Simulation summary

With r2SCAN+SOC, we obtain for the (010) facet of VW2N3 (vanadium tungsten nitride) [Amm2, #38] (film thickness 5.7 Å) (remark: doubtful: it includes the strain energy of another functional's geometry) a γ_surf of 2.33 J/m². With EAM (force field), we obtain for the (110) intermetallic WMo3 surface [P4/mmm, #123] (film thickness 9.0 Å) a γ_surf of 2.28 J/m². With LDA, we obtain for the (001) orthorhombic CrO3Y surface (film thickness 5.2 Å) (remark: not the ground state; doubtful: it includes the strain energy of another functional's geometry) a γ_surf of 1.89 J/m². With PBE, we obtain for the (100) facet of CrTaO4 (chromium tantalum oxide) [Cmmm, #65] (film thickness 6.5 Å) a γ_surf of 1.27 J/m².